Calculations on Mg on Hf's site next to a vacancy of O in monoclinic HfO2 (P21/c) (charge -1, spin 1/2, on the O site with 3 Hf at a mean 2.08 Å, about C1 symmetry, nucleus: Hf with 7 O at 2.05 to 2.25 Å, 3.38 Å from the atom with the most spin) with r2SCAN on HSE06 geometries (remark: hardly checked against measurements for such a metal; the orbital term is left out, and may be large; the isotropic part lacks core polarization) yield an isotropic ¹⁷⁷Hf hyperfine coupling a of 19.8 MHz and an axial ¹⁷⁷Hf hyperfine coupling b (A∥ = a + 2b) of 0.46 MHz.